First-principles data

When FeCo₇ in Fm-3m is calculated with DFT (r2SCAN), the shear modulus G is 92 GPa and the Young's modulus E is 240 GPa.
When Y₂TiSnO₇ in Imma is calculated with r2SCAN+rVV10, the shear modulus G is 107 GPa and the Young's modulus E is 273 GPa.
We ran DFT (r2SCAN) on MgSnP₂ in I-42d and found that its shear modulus G is 29 GPa and its Young's modulus E is 76 GPa.
When pyrite-type OsS₂ in Pa-3 is calculated with DFT (r2SCAN), the shear modulus G is 152 GPa and the Young's modulus E is 366 GPa.
When RhSnTe in P2₁/c is calculated with DFT (r2SCAN), the shear modulus G is 59 GPa and the Young's modulus E is 149 GPa.
When BaSi₂O₅ in C2/c is calculated with DFT (r2SCAN), the shear modulus G is 35 GPa and the Young's modulus E is 86 GPa.
When YRh₂Si₂ in I4/mmm is calculated with DFT (r2SCAN), the shear modulus G is 96 GPa and the Young's modulus E is 242 GPa.
When MnIr in P-6m2 is calculated with DFT (r2SCAN), the shear modulus G is 115 GPa and the Young's modulus E is 290 GPa.
We ran DFT (r2SCAN) on B2 ScAl in Pm-3m and found that its shear modulus G is 47 GPa and its Young's modulus E is 119 GPa.
When Ag₂CdSiTe₃Se in P1 is calculated with r2SCAN+rVV10, the shear modulus G is 13 GPa and the Young's modulus E is 36 GPa.
We ran DFT (r2SCAN) on Cu₃MoSe₄ in P-43m and found that its shear modulus G is 17 GPa and its Young's modulus E is 44 GPa.
We ran r2SCAN+rVV10 on MgPt₂Ge in Cmcm and found that its shear modulus G is 49 GPa and its Young's modulus E is 131 GPa.
When Na₄Ba₃P₄ in Immm is calculated with r2SCAN+rVV10, the shear modulus G is 27 GPa and the Young's modulus E is 65 GPa.
We ran r2SCAN+U on Cu₂FeO₄ in Imma and found that its shear modulus G is 65 GPa and its Young's modulus E is 173 GPa.
We ran DFT (r2SCAN) on Mg₂Ta₂O₇ in P2₁/c and found that its shear modulus G is 75 GPa and its Young's modulus E is 191 GPa.
We ran r2SCAN+rVV10 on AgCrSe₂ in R3m and found that its shear modulus G is 25 GPa and its Young's modulus E is 68 GPa.